Computed values

| Compound | Symmetry | Case | Theory | Remark | Result |
|---|---|---|---|---|---|
| LiTi2Sb3 | P-4m2 | in the Ti2ZnSb3 lattice | HSE06 | - | density of states within about 0.2 eV of the Fermi level 0.290 states/eV per atom |
| ScBi2O4F | C2/m | in the Bi2TlO4F lattice | PBEsol | - | calculated band gap 2.27 eV |
| MgRb2GeTe4 | I-42m | (100) biaxial strain, ε = -1.6% | GLLB-SC | - | calculated smallest direct gap 1.862 eV |
| CuPt2 | C2/c | in the Al2Cu lattice | HSE06 | - | calculated band gap 0.00 eV |
| AlAuSe2 | R-3m | in the AuAlS2 lattice | HSE06 | - | calculated smallest direct gap 2.884 eV |
| CuAuAl4 | I422 | in the Mg4AuCu lattice | SOGGA11 | - | calculated band gap 0.00 eV |
| Mg3HgZn4Se8 | P3m1 | - | PET-MAD-S 1.6 (machine-learned potential) | without LO-TO splitting | highest zone-center phonon frequency 328 cm-1 |
| Be2Cd2S3Se | Amm2 | - | optB86b-vdW | - | volume 20.1 Å³/atom |
| CdIn2S4 | I-42m | +4.5% shear strain between [001] and [100] | r2SCAN | - | mean distance to the nearest neighbour 2.488 Å; shortest distance from In to its first shell of neighbours 2.479 Å; longest distance from In to its first shell of neighbours 2.485 Å |
| RuTa3 | Pm-3n | - | HSE06 | - | density of states within about 0.2 eV of the Fermi level 0.476 states/eV per atom |
| half-Heusler ScNiSb | F-43m | - | PET-OMAD-S (machine-learned potential) | - | bulk modulus 108 GPa |
| RhAu2Fe | I-4m2 | P = 4 GPa | r2SCAN+rVV10 | - | net magnetic moment 1.03 μB/atom |
| CuIr2La2 | Immm | - | TM | - | calculated band gap 0.00 eV |
| Sc2GaBP4 | Pm | - | HSE06 | - | volume 17.3 Å³/atom |
| LuSeF | P4/nmm | in the LaSeF lattice | r2SCAN | - | calculated smallest direct gap 2.086 eV |
| CdZn4O5 | R3m | - | HSE06 | - | volume 12.7 Å³/atom |